SiH2I2 on Si-terminated tetragonal WSi2(112) with 5.6 preadsorbed I atoms per nm², supercell area of 1.24 nm² | RPBE//rev-vdW-DF2 (remark: the same calculation in rev-vdW-DF2 missed its lab check on clean surfaces; the surface itself rearranges; the layer has a lower arrangement that the search missed; may include a further rebuilding of the surface) | ΔE_ads (negative for stable adsorption) 0.26 eV | adsorption energy difference from the bare surface (positive if weaker) 0.08 eV
In substituting for P near the interface between Al2O3 and In-terminated InP(001), 4.7 Å into the InP from interface 2, the lower cation-terminated (001) face of InP against Al2O3, at a site bonded to 4 In | r2SCAN meta-GGA (remark: one site in one model; the same calculation in HSE06 missed its lab check) | Hubbard U of the defect level, U_eff, with q = +1 as the middle charge state 0.12 eV | Hubbard U of the defect level, U_eff, with q = 0 as the middle charge state 0.44 eV | Hubbard U of the defect level, U_eff, with q = -1 as the middle charge state 0.44 eV